With r2SCAN meta-GGA, we obtain for CaPtAs2O8 (C2/m) (-1% biaxial strain in the (001) plane) (remark: doubtful: two programs disagree under PBEsol) a d<sub>min</sub>(O–first shell) of 1.646 angstrom.
With r2SCAN meta-GGA, we obtain for foordite (Nb<sub>2</sub>SnO<sub>6</sub>) a d<sub>min</sub>(O–first shell) of 1.836 angstrom and a longest O–neighbour distance in the first coordination sphere of 2.200 angstrom.
Calculations on theta-Al<sub>2</sub>O<sub>3</sub> with r2SCAN meta-GGA yield a d<sub>min</sub>(O–first shell) of 1.754 angstrom and a longest O–neighbour distance in the first coordination sphere of 1.997 angstrom.
Calculations on InYGe<sub>2</sub>O<sub>7</sub> (C2, monoclinic) with r2SCAN meta-GGA yield a d<sub>min</sub>(O–first shell) of 1.741 angstrom and a longest O–neighbour distance in the first coordination sphere of 1.765 angstrom.
Calculations on NbOCl2Br (C2/m) with r2SCAN+D3(BJ) yield a d<sub>min</sub>(O–first shell) of 1.911 angstrom and a longest O–neighbour distance in the first coordination sphere of 1.911 angstrom.
Calculations on M-YTaO4 (C2/c) with HSE06 hybrid DFT yield a d<sub>min</sub>(O–first shell) of 1.858 angstrom and a longest O–neighbour distance in the first coordination sphere of 1.942 angstrom.